Phosphorus diffusing interstitially in Ru₂Al₃ [I4/mmm, tetragonal] (highest-energy transition state of 3D migration, P with 2 Al and 4 Ru neighbors, host Al off-site) was studied in r2SCAN, where its minimum P-Al distance equals 2.05 Å, its minimum P-Ru distance equals 2.12 Å, its P–vacancy distance (vacancy on the nearest ideal Al site) equals 1.15 Å and its jump length λ of the phosphorus atom equals 1.99 Å. P bound to the Ni vacancy in Ni₂Al₃ [P3̄m1, trigonal] (P coordinated by 8 Al and 3 Ni) was studied in r2SCAN, where its minimum P-Al distance equals 2.49 Å, its minimum P-Ni distance equals 2.66 Å and its P–vacancy distance (vacancy on the nearest ideal Ni site) equals 0.03 Å.